Calculated properties

With dielectric-dependent range-separated hybrid r2SCAN, we obtain for an adatom of Ni on free-standing monolayer WS2 (2H) under 4% biaxial tension a stable charge state at midgap Fermi level of 0.00 e, a most positive thermodynamically stable charge of 1 e and a lower limit of the stable charge-state range of 0.00 e.